* Hf2TiCN2 in I4mm, Sn incorporated on the Ti sublattice (Sn_Ti), substituted fraction x = 1/5: PBEsol (remark: doubtful) substitution energy 5.65 eV